| Crystal | Symmetry | System | Method | Remark | Average volume per atom [Å3/atom] |
|---|---|---|---|---|---|
| AuAt | F-43m, No. 216 | - | HISS | - | 36.6 |
| SrGa3 intermetallic | R-3m, No. 166 | - | vdW-DF-cx | - | 23.6 |
| Mn2CoZn intermetallic | P4mm, No. 99 | at 5 GPa | PBEsol | doubtful | 11.0 |
| beta-KrF2 | P42/mnm | at 1.5 GPa | BEEF-vdW | - | 20.4 |